Calculations on CdSrCa3O5 in Cm with PBEsol+D3 (remark: doubtful: it includes the strain energy of another functional's geometry) yield an alloy formation enthalpy from the C2/m parent compounds CdSr4O5 and CdCa4O5 of 14.62 meV/atom.